r2SCAN+rVV10 predicts that CsNb2PS10 (Pc) has a dNN(P–S) of 1.97 angstrom, a S–S nearest-neighbor distance of 2.03 angstrom, a dNN(Nb–S) of 2.47 angstrom and a dNN(Cs–S) of 3.48 angstrom.
r2SCAN+U predicts that CuHfF₆ (No. 139) has a dNN(Cu–F) of 1.90 angstrom and a dNN(Hf–F) of 1.99 angstrom.